Simulation summary

Formula, Space group, Case, Method, Remark, Grain-interior phonon thermal conductivity parallel to a at 100 nm grain size [W/(m·K)], Lattice thermal conductivity κL of an individual 100 nm crystallite along the b axis [W/(m·K)], κL along c in a single 100 nm grain [W/(m·K)]
Cu3NbSeS3, "R3m, #160", calculated at 300 K, r2SCAN, -, 2.5, 2.5, 2.7
BaCaSi, "Pnma, #62", calculated at 300 K, r2SCAN, -, 1.1, 1.6, 1.4
ErBi2O4Cl, P4/mmm, at 600 K, r2SCAN, -, 3.8, 3.8, 0.59
lithium metasilicate, "Cmc2_1, #36", calculated at 600 K, r2SCAN, -, 4.1, 4.8, 6.2
SrMg2P2, "P-3m1, #164", calculated at 300 K, r2SCAN, -, 5.1, 5.1, 3.3
CoMn2SiO4, Cm, at 600 K, r2SCAN+U, -, 1.6, 1.9, 1.3
baddeleyite-type TiO2, P21/c, at 600 K, r2SCAN, -, 4.4, 4.8, 4.6
AgAlSnSe4, I-4, at 600 K, r2SCAN+rVV10, -, 0.66, 0.66, 0.76
Li7NbO6, "R3, #146", calculated at 300 K, r2SCAN, -, 2.7, 2.7, 3.8
Ni(O2)F, C2221, at 300 K, r2SCAN+U, "metallic, and in good metals electrons carry most of the heat; the lattice part leaves out scattering by electrons, so may be too high", 0.99, 2.8, 1.8
Ca2MgBiN, P4/mmm, at 300 K, r2SCAN, "metallic, and in good metals electrons carry most of the heat; the lattice part leaves out scattering by electrons, so may be too high", 3.3, 3.3, 4.3
iron oxyfluoride, "Pmn2_1, #31", calculated at 600 K, r2SCAN+U, -, 4.3, 2.5, 3.2